DFT results

amorphous indium gallium zinc oxide with an atomic ratio of In:Ga:Zn = 4:1:1, O atom (bonded to 2 In and 1 Ga; 3.51 Å from the defect) at interstitial H (charge -1; as a hydroxyl; nearest metals In at 2.4 Å, Zn at 2.5 Å, In at 2.5 Å, In at 2.8 Å and In at 2.9 Å) | r2SCAN (remark: not checked against measurements; a learned potential made the glass; metals trap two of the electrons, and in HSE06 such forms are almost never as stable as charge +1; includes a lasting rearrangement of the glass; without the cell's charged background, about 0.2 eV higher per unit of positive charge; with the core hole its sign may differ) | initial-state contribution to the O 1s binding energy shift from the average over O atoms in the defect-free film: -0.30 eV | O 1s binding energy shift in the initial-state approximation, relative to the same atom without the defect: -0.62 eV
melt-quenched amorphous InGaZnO4 (quench rate 270 K/ps), Ga atom (neighbours O at 1.88, 1.94, 2.02 and 2.05 Å; H at 1.59 Å; nearest metal Ga at 3.02 Å; 1.59 Å from the defect) at an O vacancy holding one H (charge -1; as H on metal; the missing O was bonded to 2 In and 2 Ga; nearest metals Ga at 1.8 Å, Ga at 2.3 Å, In at 2.5 Å, Zn at 3.4 Å and In at 3.5 Å) | LAK on r2SCAN geometries (remark: such values missed their lab check; a learned potential made the glass; the structure isn't a minimum in HSE06; it may ionize in a larger cell; metals trap two of the electrons, and in HSE06 such forms are almost never as stable as charge +1; includes a lasting rearrangement of the glass) | NQCC C_Q for Ga-71: -24.0 MHz | asymmetry parameter of the nuclear quadrupole interaction: 0.20
bare Ru(0001), (cyclopentadienyl)trimethoxohafnium adsorbed on a full inhibitor layer of acetylacetone (enol) (bound by Hacac → C5H7O2* + ½ H2; 2.5 per nm²), less one molecule per cell,, 1.57 nm² cell | r2SCAN+rVV10 | shortest adsorbate–surface O–Ru distance (O of the adsorbate, Ru of the surface): 2.26 Å | d_min(Hf_molecule–O_inhibitor): 2.41 Å | Hf height of the precursor above the pristine layer's top heavy atom: 1.0 Å | total Bader charge of the adsorbed molecule: 0.05 e
CaMgSi2O6 in non-crystalline form, reaction Ca-O + H2O → Ca-OH + H-O of one molecule with one Ca-O bond, at one 2.24 Å bond picked for a low transition state, with the attacked Ca bonded to 5 O, and the leaving O to 1 Si, 1 Mg and 1 Ca at angles of 99° and 107° to the bond | transition-state theory on r2SCAN+rVV10 (remark: not checked against measurements; a learned potential made the glass; other bonds change too; the attacked bond doesn't fully break; no tunnelling or back reaction) | log10 of the attempt frequency in s⁻¹ at 25 °C, including the zero-point energy factor: 13.9 | log10 of the attempt frequency in s⁻¹ at 400 °C, including the zero-point energy factor: 13.4 | log10 of the attempt frequency in s⁻¹ at 900 °C, including the zero-point energy factor: 13.3
bare rutile SnO2(110) | r2SCAN+rVV10 (remark: a thin slab's edges, which may be those of its other face) | energy of the top of the valence band relative to the vacuum level: -7.84 eV | energy of the bottom of the conduction band, with the vacuum level as zero: -6.40 eV
the aqueous cleavage of the Si-N bond of Si(OH)2-NH in the ring Si(OH)2NH(SiH2NH)3 (a cluster model of silicon nitride) by HF2⁻, 3 further explicit waters, etchant at 1 mol/L, associative path | ωB97M-V/C-PCM//B3LYP-D4 (remark: this method missed its lab check) | Gibbs free energy of the reactant complex relative to the separated reactants at 25 °C: 16.6 kJ mol⁻¹ | G(TS1) − G(separated reactants) for Si–F formation at 25 °C: 42.5 kJ mol⁻¹ | Gibbs energy change from the separated reactants to the first intermediate (adduct) at 25 °C: 31.9 kJ mol⁻¹ | ΔG(TS2, 2 H transfers) vs. separated reactants at 25 °C: 47.5 kJ mol⁻¹ | relative Gibbs energy of the adduct INT2 (25 °C, separated reactants as zero): 23.7 kJ mol⁻¹ | G_rel of the 3rd intermediate (adduct, T = 25 °C, zero at isolated reactants): 26.6 kJ mol⁻¹
amorphous SiO2 with 4.1 OH per nm², O atom (bonded to O and Si of the surface) of adsorbed atomic O, coverage 0.69 per nm² | r2SCAN+rVV10 (remark: one small patch, and a learned potential made the glass; the surface is metastable, as it has a lower form; a bond of the surface opens) | bond distance r(O–O) to the surface: 1.47 Å | O–Si bond length to the surface: 1.68 Å | height above the topmost non-hydrogen atom of the adsorbate-free surface: -2.0 Å
amorphous indium gallium zinc oxide with an atomic ratio of In:Ga:Zn = 2:1:1, Ga atom (with a share of the trapped electrons; neighbours O at 1.85, 1.94 and 2.01 Å; nearest metal Ga at 2.64 Å; 1.59 Å from the defect) at an O vacancy (charge 0; the missing O was bonded to 1 In and 2 Ga; nearest metals Ga at 1.6 Å, Ga at 1.6 Å, In at 2.1 Å, Zn at 3.2 Å and In at 3.2 Å) | r2SCAN (remark: a learned potential made the glass) | defect-induced increase in the s-electron population of the atom's sphere: 0.07